{"formula": "wurtzite boron monophosphide", "case": "(101̄0) face, 11.0 Å film", "xc": "PET-OMAD-S (machine-learned potential)", "γ_surf [J m⁻²]": 1.75}
{"formula": "SnPtSSe3", "sg": "P3m1", "case": "N substituting for S, 1 in 4", "xc": "rSCAN", "N(E) within ~0.4 eV of EF [states/eV per atom]": 0.158}
{"formula": "half-Heusler hafnium nickel stannide", "sg": "F4̄3m, no. 216", "case": "In on the Sn site, 1 in 8", "xc": "DFT (PBE)", "substitution energy E_sub [eV]": 1.12}
{"formula": "Mg2Sn2As3", "sg": "R3m", "case": "(11-20) surface, 10.1 Å film", "xc": "DFT (PBEsol)", "remark": "doubtful: it includes the strain energy of another functional's geometry", "γ_surf [J m⁻²]": 0.53}
{"formula": "orthorhombic TiWO₅ (titanium tungsten oxide)", "sg": "Pmn2₁, no. 31", "case": "(1 0 0) face, 3.8 Å film", "xc": "DFT (PBE)", "E_vac − E_CBM [eV]": 4.25}
{"formula": "SnGeS₂TeSe", "case": "two-dimensional structure", "xc": "PET-MAD-S 1.6 (machine-learned potential)", "ΔE_mix vs. isostructural 2D SnGeS₂Se₂ and 2D SnGeS₂Te₂ [meV/atom]": 7.330}
{"formula": "orthorhombic ordered MnGa₀.₅Al₀.₅", "sg": "Pmmm, no. 47", "case": "(1 1 0) face, 6.5 Å film", "xc": "PET-OMat-S (machine-learned potential)", "γ_surf [J m⁻²]": 1.41}
{"formula": "tetragonal Zn₄Se₂TeS", "sg": "I4̄2m, no. 121", "case": "(1 0 0) face, 14.2 Å film", "xc": "DFT (r2SCAN)", "γ_surf [J m⁻²]": 0.90}